Calculated properties

Compound & Symmetry & Theory & Lowest Γ-point phonon frequency excluding acoustic modes (imaginary reported as negative) [cm^-1] \\
\hline
orthorhombic Ga3 Ti1 V2 & #65 & r2SCAN & 174.2 \\
monoclinic O6 Pb1 Sr2 Zr1 & #6 & PBEsol & 51.40 \\